Simulation summary

1. 4H-carborundum, Ta interstitial defect (Ta_i), total spin moment of 1 μB in the +2 charge state and 0 μB in the +1 charge state: HSE (remark: such values missed their lab check) emission FWHM at 0 K for electron capture in charge state +2 0.32 eV, emission FWHM at 0 K for hole capture in charge state +1 0.32 eV
2. elementary step CH2CCH2* + O* → CH2CCH* + OH* on Ir(211): harmonic transition-state theory on rev-vdW-DF2 (remark: this method missed its lab check on barriers) lg(kf/s⁻¹) at 200 °C, site-normalised, unit coverages -3.5, lg(kf/s⁻¹) at 300 °C, site-normalised, unit coverages -0.5, lg(kf/s⁻¹) at 400 °C, site-normalised, unit coverages 1.7, log10 kb (s⁻¹ per site, unit coverages) at 300 °C -2.2
3. CoSi2 in Fm-3m, free-standing 3.07 nm thick (111) film, 30 atomic layers, both faces Si-terminated and cut 0.77 Å above the next Co layer, with 8.2 N atoms/nm² adsorbed in an ordered layer on the top face, 300 K, current along [1-21]: PBEsol on rescaled r2SCAN geometries (remark: not checked against measurements) conductance per unit width in the ballistic limit 27.9 G₀/nm, ballistic conductance per unit area 0.704 ×10¹⁵ S/m², ballistic conductance per area normalized to the bulk value 0.860, ratio of electrical conductivity to that of the bulk for a common constant relaxation time 0.653, fraction of the adsorbate-free film's ballistic conductance along the same lattice direction 0.924
4. fluorine adatom on the clean InP (110) surface, θ = 0.68 nm⁻²: ωB97M-V//r2SCAN+rVV10 (remark: the same calculation in r2SCAN+rVV10 missed its lab check) E_ads (negative for stable adsorption) -3.16 eV, adsorption energy relative to ½ F2 -2.34 eV
5. halite-type GaN with scandium replacing 12.5% of the host cations, stress-free, Ga42Sc6N48 SQS supercell, one configuration: r²SCAN (remark: the same calculation in r2SCAN+rVV10 missed its lab check) ΔE vs. wurtzite (B4) 721.2 meV per formula unit
6. clean Ru(0001) surface, surface Ru atom (bonded to H and 9 Ru; level with the adsorbate-free surface's top heavy atom; one of 2 alike) beside reacted HCOOH (split into CHO2 (on Ru) and H (on Ru)), θ = 0.99 nm⁻²: PBEsol ΔSCF on r2SCAN+rVV10 geometries (remark: other products may be lower) binding energy Eb of the ruthenium 3d5/2 level with respect to the Fermi energy after calibration to one experimental line 279.63 eV, EB(Ru 3d5/2) − EB(substrate Ru 3d5/2) -0.37 eV
7. adsorbed Cu monomer on a pseudomorphic Pd double layer on Mo(110): r2SCAN+rVV10 (remark: the adatom is partly embedded, or the surface buckles under it; probably depends on the cell's size; the added element's arrangement is assumed) energy change upon incorporation by exchange with a surface atom 0.276 eV
8. CH3I adsorbed on the Si/Ti-terminated Ti5Si3(0001) surface: optB88-vdW//rev-vdW-DF2 (remark: the same calculation in rev-vdW-DF2 missed its lab check; the program warned about an electronic state; some starts fell apart, so it may be short-lived) adsorption energy (negative values indicate binding) -1.22 eV, reaction energy to form it from the gases CH4, HI and H2 -0.59 eV
9. bare Cu2O(111), ordered monolayer of the alcohol C10H5F17O (R-OH → RO* + H*, R = 1H,1H,2H,2H-perfluorodecyl, H* on a surface anion), 3.23 molecules per nm², 1 per cell: r2SCAN+rVV10 on rev-vdW-DF2 geometries (remark: this kind of calculation missed its lab check; such changes were mostly too negative; a non-stoichiometric surface may be more stable; protons moved, so the layer isn't quite the equation's product; includes a rearrangement of the surface) work function shift relative to the uncoated surface, from the vacuum potential step in the absence of band bending -0.54 eV
10. substrate-free HfO2 film 8 cation layers thick, cut parallel to the (111) plane of the non-polar Pbcn crystal, Miller indices referred to a 4.9 × 5.7 × 5.2 Å cell, clean surface: r2SCAN+rVV10 (remark: not checked against measurements) surface stress σs parallel to the 7.15 Å side of the cell (+ tensile, − compressive) 1.80 N/m, transverse surface stress (90° to the 7.15 Å cell axis, tensile > 0) 1.75 N/m, absolute in-plane shear surface stress parallel to the 7.15 Å cell edge 0.55 N/m
11. polar orthorhombic (Pca2_1) ZrO2, Sn on 6.25% of cation sites, uncompensated O vacancies on 1.56% of O sites, stress-free, Zr30Sn2O63 SQS supercell, one configuration: HSE (remark: not checked against measurements) a 5.287 Å, lattice constant b 5.049 Å, c-axis lattice constant 5.094 Å
12. Br atom elimination from SiOClBr upon gas-phase electron capture to leave the SiOCl⁻ anion: r2SCAN-D4//ωB97X-D3(BJ) (remark: not checked against measurements) 0 K thermochemical limit for the reaction 0.66 eV